crystal  space group  system  theory  result
triclinic C18H10F2N2O4  P-1, No. 2  -  r2SCAN-L  average DOS within approximately ±0.4 eV of the Fermi level 0.092 states/eV per atom
monoclinic BiCu5O5  C2/m, No. 12  -  r2SCAN  average DOS within approximately ±0.4 eV of the Fermi level 0.567 states/eV per atom
monoclinic Co3FeTi12  C2/m, No. 12  -2% biaxial strain parallel to (001)  PBEsol  average DOS within approximately ±0.4 eV of the Fermi level 1.176 states/eV per atom; strain energy per atom 9.212 meV/atom; mean in-plane normal stress in the tension-positive convention -4.784 GPa
cubic LuB12  Fm-3m, No. 225  -  PBEsol+D3(BJ)-ATM  average DOS within approximately ±0.4 eV of the Fermi level 0.073 states/eV per atom
orthorhombic Pt3RhIrLa  Imma, No. 74  -  r2SCAN+rVV10  average DOS within approximately ±0.4 eV of the Fermi level 0.689 states/eV per atom
rhombohedral ordered In1.25Ga0.75NAs  R3m, No. 160  -  PBEsol  average DOS within approximately ±0.4 eV of the Fermi level 0.111 states/eV per atom
trigonal ordered MoReS3.5Se0.5  P3m1, No. 156  external pressure of 1 GPa  vdW-DF3-opt1  average DOS within approximately ±0.4 eV of the Fermi level 0.519 states/eV per atom
monoclinic VZr2HfSe8  P2/m, No. 10  -  rev-vdW-DF2  average DOS within approximately ±0.4 eV of the Fermi level 0.372 states/eV per atom; DOS spin polarization near E_F 58.66 %; largest local spin magnetic moment μ_spin 1.251 μ_B